First-principles data

When Co₂NbZn (space group Fm3̄m) (-1.2% biaxial strain parallel to (001)) is calculated with PBEsol+DMFT, the calculated Eg is 0.0 eV.
We ran WC on Ru₂SiTa (space group P4/mmm) (at the lattice parameters of WRu₂Si) and found that its calculated Eg is 0.0 eV.